Calculated properties

r²SCAN run on KGeBrCl2 [Pnma, no. 62] finished: formation energy = -1.39 eV per atom
PBEsol run on Hf3TaSn2B4 [P3m1, no. 156] finished: formation energy = -0.75 eV per atom